We ran transition-state theory on ωB97M-V//r2SCAN+rVV10 on the reaction O-H* + SiMe2Cl2 → O-SiMe2Cl* + HCl (SiMe2Cl2 = dichlorodimethylsilane) on non-crystalline SiO2 with 4.1 surface OH groups per square nanometer (1.45 nm² surface unit cell, gas-phase pressure of 10 Pa) (remark: r2SCAN+rVV10 missed its lab check on sticking probabilities; one patch of a glass that a learned potential made; the adsorbed and transition states count from slightly different forms of the surface; the reference surface relaxed to a lower form; the slab has a lower form) and found that its log10 of the net rate per site in s⁻¹ at 150 °C, ignoring competing reactions is -4.6, its log10 of the net rate per site in s⁻¹ at 250 °C, ignoring competing reactions is -3.9, its log10 of the net rate per site in s⁻¹ at 350 °C, ignoring competing reactions is -3.4 and its log10 of the net rate per site in s⁻¹ at 450 °C, ignoring competing reactions is -3.1.